First-principles data

r2SCAN run on Mn₆HfGe₆ [P6/mmm, No. 191] finished: D_calc = 8.59 g/cm3, energy relative to competing phases = 6 meV/atom, cohesive energy = 4.03 eV atom⁻¹, density of states at the Fermi level = 0.25 per eV per atom
r2SCAN+rVV10 run on Cs₂GeO₂ [P1̄, No. 2] finished: D_calc = 4.88 g/cm3, energy relative to competing phases = 61 meV/atom, cohesive energy = 3.85 eV atom⁻¹
r2SCAN run on BaTeS₃ [Pnma, No. 62] finished: D_calc = 4.12 g/cm3, energy relative to competing phases = -44 meV/atom, cohesive energy = 3.69 eV atom⁻¹
r2SCAN run on PaPt3 [P63/mmc] finished: D_calc = 18.84 g/cm3, energy relative to competing phases = -77 meV/atom, cohesive energy = 6.95 eV atom⁻¹, density of states at the Fermi level = 0.43 per eV per atom
r2SCAN run on Sr2MgWO6 [I4/m] finished: D_calc = 6.44 g/cm3, energy relative to competing phases = -48 meV/atom, cohesive energy = 6.05 eV atom⁻¹
r2SCAN run on TiZrGe [I4/mmm, No. 139] finished: D_calc = 6.41 g/cm3, cohesive energy = 5.57 eV atom⁻¹, density of states at the Fermi level = 0.45 per eV per atom
r2SCAN run on HgSrAs₂O₇ [P1̄, No. 2] finished: D_calc = 5.89 g/cm3, energy relative to competing phases = -1 meV/atom, cohesive energy = 4.20 eV atom⁻¹
r2SCAN+rVV10 run on Zr₄YN₆ [Cmcm, No. 63] finished: D_calc = 6.40 g/cm3, energy relative to competing phases = -21 meV/atom, cohesive energy = 7.18 eV atom⁻¹, density of states at the Fermi level = 0.11 per eV per atom
r2SCAN run on IrEu₂H₄ [I4/mmm, No. 139] finished: D_calc = 8.17 g/cm3, energy relative to competing phases = -7 meV/atom, cohesive energy = 3.66 eV atom⁻¹, density of states at the Fermi level = 0.29 per eV per atom
r2SCAN+rVV10 run on Tl2ThTe3 [C2/m] finished: D_calc = 7.68 g/cm3, energy relative to competing phases = -30 meV/atom, cohesive energy = 4.02 eV atom⁻¹
r2SCAN+rVV10 run on LaO₃ [Cmcm, No. 63] finished: D_calc = 5.86 g/cm3, energy relative to competing phases = 42 meV/atom, cohesive energy = 5.57 eV atom⁻¹
r2SCAN+rVV10 run on Bi3InSe6 [Pm] finished: D_calc = 7.17 g/cm3, energy relative to competing phases = 8 meV/atom, cohesive energy = 3.14 eV atom⁻¹
r2SCAN run on CsAs₃O₈ [C2/c, No. 15] finished: D_calc = 4.56 g/cm3, energy relative to competing phases = -50 meV/atom, cohesive energy = 4.12 eV atom⁻¹
r2SCAN run on FeCeB₄ [Pbam, No. 55] finished: D_calc = 6.55 g/cm3, energy relative to competing phases = 47 meV/atom, cohesive energy = 6.07 eV atom⁻¹, density of states at the Fermi level = 0.48 per eV per atom
r2SCAN run on cubic double perovskite ReCrSr₂O₆ finished: D_calc = 7.11 g/cm3, energy relative to competing phases = -27 meV/atom, cohesive energy = 5.77 eV atom⁻¹, density of states at the Fermi level = 0.26 per eV per atom
r2SCAN run on Pt₂NiZnO₆ [R3, No. 146] finished: D_calc = 9.50 g/cm3, energy relative to competing phases = 48 meV/atom, cohesive energy = 4.38 eV atom⁻¹
r2SCAN run on Tm₂GeO₅ [Pnma, No. 62] finished: D_calc = 8.16 g/cm3, energy relative to competing phases = 11 meV/atom
r2SCAN run on Al₃Zr₃C₅ [P6₃/mmc, No. 194] finished: D_calc = 5.13 g/cm3, energy relative to competing phases = -3 meV/atom, cohesive energy = 6.68 eV atom⁻¹, density of states at the Fermi level = 0.08 per eV per atom; vs experimental value: density = 5.02 g/cm³ (ceramic)
HSE06 run on VSc₇La₈O₂₄ [P1̄, No. 2] finished: D_calc = 5.90 g/cm3, energy relative to competing phases = 3 meV/atom
r2SCAN run on Ag₃Sb [Pmmn, No. 59] finished: D_calc = 9.50 g/cm3, energy relative to competing phases = 44 meV/atom, cohesive energy = 2.74 eV atom⁻¹, density of states at the Fermi level = 0.20 per eV per atom; vs experimental value: Ag3Sb (dyscrasite): density = 9.74 g/cm³
r2SCAN run on Eu₄H₉ [I4/mmm, No. 139] finished: D_calc = 6.02 g/cm3, energy relative to competing phases = -4 meV/atom, cohesive energy = 2.95 eV atom⁻¹, density of states at the Fermi level = 0.81 per eV per atom
r2SCAN run on Ti₂Ge₃ [Fmmm, No. 69] finished: D_calc = 6.36 g/cm3, energy relative to competing phases = 138 meV/atom, cohesive energy = 4.59 eV atom⁻¹, density of states at the Fermi level = 0.29 per eV per atom
r2SCAN run on Mo₃GdBaKO₁₂ [C2, No. 5] finished: D_calc = 4.96 g/cm3, energy relative to competing phases = -3 meV/atom, cohesive energy = 5.88 eV atom⁻¹
r2SCAN+U run on Ni2FeO2(BO3) [Pbam] finished: D_calc = 5.16 g/cm3, energy relative to competing phases = -20 meV/atom; vs experimental value: density = 5.19 g/cm³ (bonaccordite)
r2SCAN run on PbHf₃N [Cmcm, No. 63] finished: D_calc = 13.57 g/cm3, energy relative to competing phases = 11 meV/atom, cohesive energy = 6.20 eV atom⁻¹, density of states at the Fermi level = 0.37 per eV per atom
r2SCAN run on BaCu2Se2 [Pnma] finished: D_calc = 6.48 g/cm3, energy relative to competing phases = 1 meV/atom, cohesive energy = 4.03 eV atom⁻¹
PBEsol run on LiSr7Al16Si16O64 [P1] finished: D_calc = 2.95 g/cm3, energy relative to competing phases = 30 meV/atom, density of states at the Fermi level = 0.18 per eV per atom
r2SCAN+rVV10 run on Sc₅Si₂Te [I4/mcm, No. 140] finished: D_calc = 4.14 g/cm3, energy relative to competing phases = 43 meV/atom, cohesive energy = 5.01 eV atom⁻¹, density of states at the Fermi level = 0.73 per eV per atom
r2SCAN run on NbPa₃Li₁₂Se₁₆ [C2, No. 5] finished: D_calc = 5.12 g/cm3, energy relative to competing phases = 2 meV/atom, cohesive energy = 4.09 eV atom⁻¹
r2SCAN run on Mo₃TiSc₁₇O₃₆ [P1, No. 1] finished: D_calc = 4.35 g/cm3, energy relative to competing phases = 14 meV/atom, cohesive energy = 6.85 eV atom⁻¹
r2SCAN+rVV10 run on BaSb₂O₇B₂ [P6₃/m, No. 176] finished: D_calc = 5.19 g/cm3, energy relative to competing phases = 80 meV/atom, cohesive energy = 5.62 eV atom⁻¹
r2SCAN run on ZnSnB₂O₆ [R3̄, No. 148] finished: D_calc = 5.20 g/cm3, energy relative to competing phases = 12 meV/atom, cohesive energy = 5.61 eV atom⁻¹